DFT results

According to PBEsol on HSE06 geometries, N on O's site next to W on Hf's site in HfZrO4 (Pc) (polar orthorhombic phase, Hf and Zr in alternate (001) planes, charge -1, spin 1, on the O site with 2 Hf and 2 Zr at a mean 2.19 Å, about C1 symmetry, nucleus: W with 1 N at 2.05 Å and 6 O at 2.06 to 2.30 Å, part of the defect and with the most spin) (remark: transition-metal guests' couplings missed their lab check; much of the isotropic part may be the PAW potential's error; the PAW potential made test molecules' isotropic parts too large; the orbital term is left out, and may be large; the isotropic part lacks core polarization) has an isotropic component of the ¹⁸³W hyperfine interaction of -108 MHz. According to HSE06, the W_Hf-S_O associate in baddeleyite-type HfO2 (charge +1, spin 1/2, on the O site with 4 Hf at a mean 2.20 Å, about C1 symmetry, nucleus: W with 6 O at 1.86 to 2.37 Å and 1 S at 2.27 Å, part of the defect and with the most spin) (remark: transition-metal guests' couplings missed their lab check; much of the isotropic part may be the PAW potential's error; the PAW potential made test molecules' isotropic parts too large; the orbital term is left out, and may be large; the isotropic part lacks core polarization; in a test radical the isotropic part was over 25% off the all-electron value) has an isotropic component of the ¹⁸³W hyperfine interaction of -164 MHz.